PBEsol run on TiGeO4 (space group Cmmm), (010) surface, 6.4 Å film finished: surface energy = 0.75 J/m2